r²SCAN+rVV10 on rescaled rev-vdW-DF2 geometries predicts that the surface-bound O atom on the Si-terminated IrSi(011) slab (axes b < a < c, 1.3 O atoms/nm², most stable site) (remark: the same calculation in rev-vdW-DF2 missed its lab check on pure metals) has a reaction energy for H$_2$O(g) → O(ads) + H$_2$(g) (negative if exothermic) of 0.02 eV. r²SCAN+rVV10 predicts that AlMe2Cl adsorbed on bare diamond(100), with symmetric dimers (2×1) (0.99 intact molecules per nm²) (remark: this method missed its lab check; partly dissociated, with a bond stretched by over 18%; at best metastable, as a reacted form is lower in r2SCAN+rVV10) has a binding energy relative to ½ (Me2AlCl)2 in the gas phase (negative = more stable than the free molecule) of -1.01 eV.